First-principles data

crystal & system & theory & remark & result \\
\hline
InGaZnO$_4$ (amorphous, low density, 5.24 g/cm³) & O atom (bonded to 1 In, 1 Ga and 2 Zn; 2.80 Å from the defect) at an O vacancy (charge 0; the missing O was bonded to 1 In, 2 Ga and 1 Zn; nearest metals Zn at 1.7 Å, Ga at 1.8 Å, Ga at 1.9 Å, In at 2.5 Å and Zn at 3.7 Å) & r²SCAN & such values missed their lab check; a learned potential made the glass; the sign means little, as η is near 1 & electric quadrupole coupling constant C_Q of the O-17 nucleus -4.24 MHz; electric field gradient asymmetry parameter 0.90 \\
amorphous In-Ga oxide (In:Ga = 1:2) & O atom (bonded to 3 Ga; 3.78 Å from the defect) at interstitial H (charge +1; as a hydroxyl; nearest metals Ga at 2.4 Å, Ga at 2.4 Å, Ga at 2.7 Å, Ga at 2.8 Å and Ga at 3.0 Å) & LAK on r²SCAN geometries & such values missed their lab check; a learned potential made the glass; includes a lasting rearrangement of the glass & electric quadrupole coupling constant C_Q of the O-17 nucleus 5.24 MHz \\
amorphous In-Ga oxide (In:Ga = 3:1) & O atom (bonded to 4 In at 2.15 to 2.38 Å), defect-free, quenched sample 1 & LAK on r²SCAN geometries & such values missed their lab check; a learned potential made the glass & electric quadrupole coupling constant C_Q of the O-17 nucleus 1.73 MHz \\
a-In$_2$O$_3$ & O atom (bonded to 3 In; 2.90 Å from the defect) at interstitial H (charge -1; as H on metal; nearest metals In at 1.9 Å, In at 2.0 Å, In at 2.8 Å, In at 2.8 Å and In at 3.3 Å) & HSE06 on r²SCAN geometries & such values missed their lab check; a learned potential made the glass; usually not the lowest form at this charge & electric quadrupole coupling constant C_Q of the O-17 nucleus 4.76 MHz \\
In-Ga-Zn oxide (amorphous, 2:3:1 metal atomic ratio) & O atom (bonded to 1 In and 2 Ga; 2.79 Å from the defect) at an O vacancy holding one H (charge +1; as H on metal; the missing O was bonded to 2 In and 1 Ga; nearest metals Ga at 1.7 Å, In at 2.1 Å, In at 3.3 Å, In at 3.5 Å and Ga at 3.6 Å) & HSE06 on r²SCAN geometries & such values missed their lab check; a learned potential made the glass & electric quadrupole coupling constant C_Q of the O-17 nucleus 5.67 MHz \\
In-Ga-O in the amorphous phase (In:Ga at. ratio 1:5) & O atom (bonded to 1 In and 2 Ga; 2.48 Å from the defect) at an O vacancy holding two H (charge 0; as two H on metals; the missing O was bonded to 3 Ga; nearest metals Ga at 2.0 Å, Ga at 2.0 Å, Ga at 2.5 Å, Ga at 3.2 Å and Ga at 3.6 Å) & r²SCAN & such values missed their lab check; a learned potential made the glass & electric quadrupole coupling constant C_Q of the O-17 nucleus 3.99 MHz; electric field gradient asymmetry parameter 0.50 \\
In-Zn-O in the amorphous phase (In:Zn at. ratio 5:1) & O atom (bonded to 4 In; 3.03 Å from the defect) at an O vacancy holding one H (charge +1; as H on metal; the missing O was bonded to 3 In; nearest metals In at 2.1 Å, In at 2.3 Å, In at 2.5 Å, In at 3.1 Å and In at 3.2 Å) & LAK on r²SCAN geometries & such values missed their lab check; a learned potential made the glass & electric quadrupole coupling constant C_Q of the O-17 nucleus 1.75 MHz \\
In-Ga-Zn oxide (amorphous, 4:2:3 metal atomic ratio) & O atom (bonded to 1 In, 1 Ga and 1 Zn; 3.65 Å from the defect) at an O vacancy (charge 0; the missing O was bonded to 2 In and 2 Zn; nearest metals In at 1.7 Å, In at 2.2 Å, Zn at 2.2 Å, Zn at 2.6 Å and In at 3.4 Å) & HSE06 on r²SCAN geometries & such values missed their lab check; a learned potential made the glass & electric quadrupole coupling constant C_Q of the O-17 nucleus 4.19 MHz \\
In-Zn-O in the amorphous phase (In:Zn at. ratio 1:3) & O atom (bonded to 2 In and 2 Zn; 2.69 Å from the defect) at interstitial H (charge -1; as H on metal; nearest metals Zn at 1.7 Å, Zn at 1.8 Å, Zn at 2.5 Å, Zn at 2.6 Å and Zn at 3.0 Å) & r²SCAN & such values missed their lab check; a learned potential made the glass; usually not the lowest form at this charge; includes a lasting rearrangement of the glass & electric quadrupole coupling constant C_Q of the O-17 nucleus 0.99 MHz; electric field gradient asymmetry parameter 0.40 \\
a-Ga$_2$O$_3$ & O atom (bonded to 3 Ga; 2.39 Å from the defect) at interstitial H (charge -1; as H on metal; nearest metals Ga at 1.6 Å, Ga at 1.9 Å, Ga at 2.8 Å, Ga at 2.9 Å and Ga at 2.9 Å) & r²SCAN & such values missed their lab check; a learned potential made the glass; usually not the lowest form at this charge & electric quadrupole coupling constant C_Q of the O-17 nucleus 5.94 MHz; electric field gradient asymmetry parameter 0.41 \\
In-Ga-Zn oxide (amorphous, 5:1:6 metal atomic ratio) & O atom (bonded to 1 In and 3 Zn; 3.99 Å from the defect) at interstitial H (charge -1; as a hydroxyl; nearest metals Zn at 2.4 Å, In at 2.6 Å, In at 2.8 Å, In at 2.9 Å and In at 3.1 Å) & LAK on r²SCAN geometries & such values missed their lab check; a learned potential made the glass; metals trap two of the electrons, and in HSE06 such forms are almost never as stable as charge +1; includes a lasting rearrangement of the glass & electric quadrupole coupling constant C_Q of the O-17 nucleus -1.52 MHz \\
amorphous In-Ga-Zn oxide (In:Ga:Zn = 1:3:2) & O atom (bonded to 1 In and 2 Ga; 2.56 Å from the defect) at interstitial H (charge -1; as H on metal; nearest metals In at 1.8 Å, Zn at 2.2 Å, Zn at 2.9 Å, Zn at 2.9 Å and Ga at 3.1 Å) & LAK on r²SCAN geometries & such values missed their lab check; a learned potential made the glass; usually not the lowest form at this charge; includes a lasting rearrangement of the glass & electric quadrupole coupling constant C_Q of the O-17 nucleus 4.39 MHz \\
In-Ga-Zn oxide (amorphous, 3:2:1 metal atomic ratio) & O atom (bonded to 3 In; 3.20 Å from the defect) at an O vacancy (charge +2; the missing O was bonded to 2 In and 1 Ga; nearest metals In at 2.2 Å, Ga at 2.3 Å, In at 2.6 Å, In at 3.0 Å and Ga at 3.4 Å) & LAK on r²SCAN geometries & such values missed their lab check; a learned potential made the glass; the sign means little, as η is near 1 & electric quadrupole coupling constant C_Q of the O-17 nucleus -4.44 MHz \\
Ga-Zn-O in the amorphous phase (Ga:Zn at. ratio 1:1) & O atom (bonded to 2 Ga and 1 Zn; 3.43 Å from the defect) at interstitial H (charge -1; as a hydroxyl; nearest metals Ga at 2.2 Å, Ga at 2.4 Å, Zn at 2.4 Å, Zn at 2.6 Å and Zn at 2.7 Å) & r²SCAN & such values missed their lab check; a learned potential made the glass; metals trap two of the electrons, and in HSE06 such forms are almost never as stable as charge +1; includes a lasting rearrangement of the glass & electric quadrupole coupling constant C_Q of the O-17 nucleus 5.46 MHz; electric field gradient asymmetry parameter 0.70 \\
Ga-Zn-O in the amorphous phase (Ga:Zn at. ratio 1:5) & O atom (bonded to 4 Zn; 3.25 Å from the defect) at interstitial H (charge +1; as a hydroxyl; nearest metals Zn at 2.3 Å, Zn at 2.4 Å, Zn at 2.5 Å, Zn at 2.7 Å and Zn at 3.0 Å) & r²SCAN & such values missed their lab check; a learned potential made the glass; the sign means little, as η is near 1 & electric quadrupole coupling constant C_Q of the O-17 nucleus -1.61 MHz; electric field gradient asymmetry parameter 1 \\
In-Ga-O in the amorphous phase (In:Ga at. ratio 1:1) & O atom (of a hydroxyl; neighbours In at 2.24 Å (which has 6 O), In at 2.28 Å (5 O), In at 2.29 Å (6 O); H at 0.976 Å; 0.98 Å from the defect) at interstitial H (charge -1; as a hydroxyl; nearest metals In at 2.6 Å, In at 2.7 Å, Ga at 2.8 Å, In at 2.8 Å and In at 3.0 Å) & HSE06 on r²SCAN geometries & such values missed their lab check; a learned potential made the glass; the structure isn't a minimum in HSE06; metals trap two of the electrons, and in HSE06 such forms are almost never as stable as charge +1; includes a lasting rearrangement of the glass & electric quadrupole coupling constant C_Q of the O-17 nucleus -5.68 MHz; electric field gradient asymmetry parameter 0.21 \\
In-Ga-Zn oxide (amorphous, 5:1:3 metal atomic ratio) & O atom (neighbours Zn at 1.97 Å (which has 4 O), In at 2.13 Å (5 O), In at 2.22 Å (4 O), In at 2.35 Å (6 O); 2.66 Å from the defect) at an O vacancy (charge 0; the missing O was bonded to 3 In and 1 Ga; nearest metals In at 2.0 Å, In at 2.1 Å, In at 2.3 Å, Ga at 2.6 Å and In at 3.5 Å) & LAK on r²SCAN geometries & such values missed their lab check; a learned potential made the glass; it may ionize in a larger cell & electric quadrupole coupling constant C_Q of the O-17 nucleus 3.36 MHz; electric field gradient asymmetry parameter 0.50 \\
In-Ga-Zn oxide (amorphous, 3:1:2 metal atomic ratio) & O atom (bonded to 2 In, 1 Ga and 1 Zn at 1.82 to 2.29 Å), no defects, quench #6 & r²SCAN with semicore states & such values missed their lab check; a learned potential made the glass & electric quadrupole coupling constant C_Q of the O-17 nucleus 3.50 MHz \\
amorphous In-Ga-Zn oxide (In:Ga:Zn = 4:1:1) & O atom (bonded to 4 In at 2.13 to 2.29 Å) (the lower in coupling of 2 such), defect-free, quenched sample 4 & r²SCAN & such values missed their lab check; a learned potential made the glass & electric quadrupole coupling constant C_Q of the O-17 nucleus -2.13 MHz; electric field gradient asymmetry parameter 0.11 \\
In-Zn-O in the amorphous phase (In:Zn at. ratio 1:5) & O atom (bonded to 4 Zn at 1.99 to 2.12 Å), no defects, quench #1 & r²SCAN & such values missed their lab check; a learned potential made the glass & electric quadrupole coupling constant C_Q of the O-17 nucleus -2.29 MHz; electric field gradient asymmetry parameter 0.35 \\
In-Ga-Zn oxide (amorphous, 2:2:1 metal atomic ratio) & O atom (bonded to 1 In, 1 Ga and 2 Zn at 1.88 to 2.25 Å), no defects, quench #2 & LAK on r²SCAN geometries & such values missed their lab check; a learned potential made the glass & electric quadrupole coupling constant C_Q of the O-17 nucleus -1.87 MHz \\
amorphous In-Ga-Zn oxide (In:Ga:Zn = 1:3:6) & O atom (bonded to 1 Ga and 3 Zn; 2.90 Å from the defect) at interstitial H (charge +1; as a hydroxyl; nearest metals Zn at 2.5 Å, Zn at 2.5 Å, Zn at 2.5 Å, In at 2.6 Å and Zn at 3.1 Å) & r²SCAN & such values missed their lab check; a learned potential made the glass; the sign means little, as η is near 1 & electric quadrupole coupling constant C_Q of the O-17 nucleus 1.55 MHz; electric field gradient asymmetry parameter 0.95 \\
In-Ga-Zn oxide (amorphous, 1:1:2 metal atomic ratio) & O atom (bonded to 1 In, 1 Ga and 1 Zn at 1.81 to 2.06 Å), no defects, quench #1 & r²SCAN & such values missed their lab check; a learned potential made the glass; the sign means little, as η is near 1 & electric quadrupole coupling constant C_Q of the O-17 nucleus -4.77 MHz; electric field gradient asymmetry parameter 0.99 \\
In-Ga-Zn oxide (amorphous, 2:1:3 metal atomic ratio) & O atom (bonded to 4 In; 3.80 Å from the defect) at an O vacancy (charge +2; the missing O was bonded to 2 In and 1 Zn; nearest metals Zn at 2.1 Å, In at 2.2 Å, In at 2.3 Å, In at 3.3 Å and Zn at 3.5 Å) & LAK on r²SCAN geometries & such values missed their lab check; a learned potential made the glass & electric quadrupole coupling constant C_Q of the O-17 nucleus -1.65 MHz \\
In-Zn-O in the amorphous phase (In:Zn at. ratio 1:1) & O atom (bonded to 2 In and 3 Zn; to 2 In and 2 Zn without the defect; 3.15 Å from the defect) at interstitial H (charge -1; as a hydroxyl; nearest metals Zn at 2.3 Å, In at 2.5 Å, In at 2.6 Å, In at 2.8 Å and In at 2.8 Å) & HSE06 on r²SCAN geometries & such values missed their lab check; a learned potential made the glass; metals trap two of the electrons, and in HSE06 such forms are almost never as stable as charge +1; includes a lasting rearrangement of the glass & electric quadrupole coupling constant C_Q of the O-17 nucleus -2.73 MHz \\
In-Ga-Zn oxide (amorphous, 1:1:4 metal atomic ratio) & O atom (bonded to 1 In and 3 Zn; 2.91 Å from the defect) at an O vacancy holding one H (charge -1; as H on metal; the missing O was bonded to 4 Zn; nearest metals Zn at 1.5 Å, Zn at 1.7 Å, In at 2.1 Å, Zn at 2.7 Å and Zn at 3.3 Å) & LAK on r²SCAN geometries & such values missed their lab check; a learned potential made the glass; it may ionize in a larger cell; metals trap two of the electrons, and in HSE06 such forms are almost never as stable as charge +1; the sign means little, as η is near 1 & electric quadrupole coupling constant C_Q of the O-17 nucleus -2.70 MHz \\
amorphous In-Ga oxide (In:Ga = 2:1) & O atom (bonded to 2 In and 1 Ga at 2.04 to 2.16 Å), defect-free, quenched sample 1 & r²SCAN with semicore states & such values missed their lab check; a learned potential made the glass & electric quadrupole coupling constant C_Q of the O-17 nucleus 3.87 MHz \\